Crystal, Space group, System, Method, Remark, Core-level F 1s binding-energy shift (relative to F on O's site at charge +1) [eV], Initial-state part of the F 1s shift (relative to F on O's site at charge +1) [eV], Final-state (screening) part of the F 1s shift (relative to F on O's site at charge +1) [eV]
hexagonal La2O3, "P-3m1, No. 164", "Al–F defect pair (Al_{La}–F_{O}), charge +1, on the O site with 6 La at 2.73 Å, atom: F with 5 La at 2.56 to 2.88 Å and 6 O at 2.95 to 3.21 Å, part of the defect", r2SCAN ΔSCF, "such values missed their lab check, which had only other elements", -0.35, -0.39, 0.04